Computed values

When the (0001) surface of TlLaSe₂ in R-3m, rhombohedral is calculated with r²SCAN+rVV10, the IP is 4.62 eV.
When the (010) surface of CuGeAsSe in Pca21 is calculated with r2SCAN, the IP is 4.71 eV.
We ran r2SCAN on the (001) surface of Cs₂Li₃GaO₄ in Ibam, orthorhombic and found that its IP is 2.33 eV.
We ran r2SCAN on the (0001) surface of MgGeO₃ ilmenite and found that its IP is 5.84 eV.